When TiMo$_{2}$SnS$_{8}$ [C2/m, no. 12] is calculated with PBE, the volume is 20.8 Å³ per atom.
We ran r2SCAN+D3(BJ) on BaSrZn$_{2}$O$_{2}$S$_{2}$ [Amm2, no. 38] and found that its volume is 18.2 Å³ per atom.